rev-vdW-DF2 run on CHCHCHCC adsorbate on the mixed molybdenum/nitrogen termination of beta-Mo2N(001) finished: q_ads (Bader) = -1.81 e, work function change upon adsorption at one adsorbate per 1.08 nm² = 0.06 eV, harmonic ν_max of the adsorbate = 3004 1/cm
rev-vdW-DF2 run on OSiO/Rh(211) finished: q_ads (Bader) = -0.25 e, work function change upon adsorption at one adsorbate per 1.07 nm² = 0.41 eV, harmonic ν_max of the adsorbate = 958 1/cm